At the PET-MAD, by classical dynamics at 300 K level, Sc3C4 (P4/mnc) (temperature: 1600) shows a linear CTE at 300 K (MD, universal potential) of 9.8 ppm/°C.
According to PET-OMat, by classical dynamics at 300 K, Mn2Fe(CN)6 (P-31m) (temperature: 1000) has a linear CTE at 300 K (MD, universal potential) of 12.7 ppm/°C.